Simulation summary

LuRu6P4 [P-6m2, no. 187] was studied in r²SCAN, where its cell volume per atom equals 13.8 Å³/atom.

Within DD-r2SCANH, Mg$_{2}$N$_{3}$V [Cmc2$_{1}$] is found to have a calculated bandgap energy of 3.45 eV.

Within r²SCAN, a (100) slab of BaIn$_{6}$Pd [P4/mmm] is found to have a surface formation energy of 0.67 J m⁻².

Within r²SCAN, filled skutterudite LaFe4As12 [Im-3] is found to have a ħω_p (minimum over directions) of 1.14 eV, a largest principal plasma frequency of 1.14 eV, an a-axis plasma energy ħω_p of 1.14 eV, an intraband plasma frequency for b-axis polarisation of 1.14 eV, a Drude plasma frequency for E ∥ c of 1.14 eV and a root mean square Fermi velocity of 1.45 10⁵ m/s.

Ca3Ir4Ge4 [I-43m] was studied in r²SCAN, where its ρ equals 8.98 g/cm^3, its energy relative to the most stable decomposition products equals 0 meV per atom, its cohesive energy of the solid equals 5.31 eV/atom and its density of states at the Fermi level equals 0.60 per eV per atom.

MgB4 [Pnma] was studied in r²SCAN, where its κ$_{ph}$,a (300 K, r2SCAN BTE) equals 10.03 W/mK, its BTE-calculated b-direction phonon thermal conductivity κ$_{ph}$ at 300 K in r2SCAN equals 16.83 W/mK, its c-axis lattice thermal conductivity at 300 K from the Boltzmann transport equation with r2SCAN equals 12.07 W/mK, its r2SCAN BTE mean free path Λ$_{50}$ at 50% thermal conductivity accumulation at 300 K equals 22.7 nm, its lattice contribution to the thermal conductivity at 300 K (directional average, single isotope per element, r2SCAN + BTE) equals 14.09 W/mK and its four-phonon scattering fraction for heat-carrying modes at 300 K from the Boltzmann transport equation with r2SCAN equals 10.2 %.

GeO [P212121] was studied in r2SCAN+rVV10, where its shear modulus G equals 22 GPa and its E equals 55 GPa.

Within rev-vdW-DF2, BaCuGa [P6$_{3}$/mmc] is found to have a ρ of 5.68 g/cm^3, an energy relative to the most stable decomposition products of 87 meV per atom and a density of states at the Fermi level of 0.93 per eV per atom.

Within r²SCAN, Mo$_{4}$Si$_{5}$Ti$_{2}$ [Ibam] is found to have a second-largest principal plasma energy ħω_p as a fraction of the largest of 0.58, a planar-surface α$_{s}$ of 45 %, a T$_{vis}$ (daylight, 200 nm thick film) of 0.00 %, a −Re(ε)/Im(ε) at a wavelength of 555 nm of 0.00, a reflectivity at 555 nm of 50 % and an absolute reflectance anisotropy between polarizations at 555 nm of 7 points.

Within r²SCAN, LiBa2Pd [P63/mmc] is found to have an electrical resistivity due to phonon scattering at 300 K in the direction of highest conductivity (r²SCAN plus any spin-orbit coupling correction) of 64.46 μΩ-cm.

Within r²SCAN, Mo$_{4}$O$_{19}$Sr$_{7}$ [C2/m] is found to have a conduction-band effective mass of 1.65 m_e.

LuMoO$_{4}$ [C2/c] was studied in r²SCAN, where its calculated bandgap energy equals 0.18 eV.

Bi$_{3}$GeSe$_{6}$ [R3] was studied in rev-vdW-DF2, where its ρ equals 6.64 g/cm^3, its energy relative to the most stable decomposition products equals 119 meV per atom and its density of states at the Fermi level equals 0.48 per eV per atom.

Within Eliashberg theory (on r2SCAN's linear response, with PBEsol's spin-orbit correction), B1 BiY is found to have a thermodynamic critical field H$_{c}$ at 0 K of 0 mT.

Within r2SCANh, CaHfN$_{2}$ [R-3m] is found to have an optical dielectric constant of 7.37, a frequency of the lowest Γ-point optical mode of 129 cm^-1 and a wavenumber of the highest vibrational mode at the Brillouin zone center with TO–LO splitting of 641 cm^-1.

The (0001) surface of Zr10In3Bi3 [P-62m] was studied in r2SCAN+rVV10, where its surface formation energy equals 1.52 J m⁻².